| crystal | symmetry | theory | optimally tuned αSR [%] | Wannier spread Ω of the orbital used for tuning [Å²] |
|---|---|---|---|---|
| SrB₂O₃F₂ | P2₁ | an optimally tuned hybrid (PBE-based) | 36.5 | 0.83 |